DFT results

Crystal & Symmetry & Theory & Result \\
\hline
IrLaMgGe2 & I-4m2 & TPSS & density of electronic states g(E) within roughly 0.2 eV on either side of the Fermi level 0.460 states/eV per atom \\
Sn2In3Cu4Sb & P3m1 & r2SCAN & ΔHf 0.01 eV atom⁻¹ \\